DFT results

Crystal	Symmetry	Theory	Conduction-band effective mass [m_0]
C22H16Cd3N30S6	P-1	r²SCAN+rVV10	10.00
Sc3RhO6	R-3, #148	r2SCAN	3.30
Cs2ThW3O12	R-3m, #166	r2SCAN	1.20
Ca2BiSbO6	R3, #146	r2SCAN	0.70
CaSc2Te4	Imma	r²SCAN+rVV10	0.45
Ce6CdSi2S14	P3	r2SCAN	28.00
RbLiVCl6	P312, #149	r²SCAN+U+rVV10	17.00
Sm2Bi2Ti3O12	I4/mmm, #139	r2SCAN	0.69
Dy2(SO3)2(SO4)·2H2O	C2/c	r2SCAN	2.70
TaNS	R-3m, #166	r²SCAN+rVV10	0.50
CaHfO3 (calcium hafnate)	Cmcm, #63	r2SCAN	0.65
olivine-type Mg2SiS4	Pnma	r2SCAN	0.47
BaCuP	P213, #198	r2SCAN	0.61
CuHg2GaSe4	I-42m, #121	HSE06 + SOC	0.06
NaCuZrS3	Cmcm, #63	r2SCAN	0.82
C36H26S4	P-1, #2	r²SCAN+rVV10	1.80